{"formula": "N vacancy with added H near the interface of pseudomorphic Al0.25Ga0.75N on GaN(0001)", "case": "in the GaN, 1.6 Å away from interface 1 with Al0.25Ga0.75N, gallium face (0001)", "xc": "TASK", "remark": "one site in one model; shallow levels aren't counted; the passivant doesn't stay bonded at the defect", "stable charge state at the VBM of GaN [e]": 2, "stable charge q at the GaN conduction-band edge Fermi level position [e]": 0.00}
{"formula": "H interstitial near the Al2O3/GaN(0001) interface", "case": "defect 2.5 Å deep in GaN from interface 1, gallium face (0001) in contact with Al2O3, attached to 1 N when its charge is +1 and 2 Ga when it is -1", "xc": "TASK", "remark": "one site in one model; shallow levels aren't counted; its depth differs with its charge", "stable charge state at the VBM of GaN [e]": 1, "stable charge q at the GaN conduction-band edge Fermi level position [e]": -1}
{"formula": "a Ga dangling bond (backed by three N) with Ge in place of the Ga near the interface of SiO2 on the polar faces of GaN", "case": "0.7 Å into the GaN from interface 1, the Ga face, (0001), of GaN against SiO2", "xc": "r2SCAN meta-GGA", "remark": "one site in one model; shallow levels aren't counted", "stable charge state at the VBM of GaN [e]": 2, "stable charge q at the GaN conduction-band edge Fermi level position [e]": 0.00}